Calculated properties

DFT (PBEsol) run on diffusion of the Si self-interstitial along the (101) twin boundary in MnP-type NiSi (remark: not checked against measurements; the defect's lowest form includes an antisite, and might come apart) finished: E_seg relative to the same defect in bulk NiSi (negative = bound) = -3.03 eV
r²SCAN+rVV10 run on diffusion of the Si vacancy along the coincidence interface of Pnma NiSi(010) with two sheets of graphene, commensurate 4:21 surface cells, θ = 12.6°, ε(graphene) = 2.4%, 1% (remark: the same calculation in r2SCAN missed its lab check; an idealized interface) finished: E_seg relative to the same defect in bulk NiSi (negative = bound) = -1.12 eV